DFT results

1. gaseous HfCl4(NCMe), name: (acetonitrile)tetrachlorohafnium: ωB97M-V//ωB97X-D3(BJ) excess-electron orbital RMS radius, rearranged anion 1.9 Å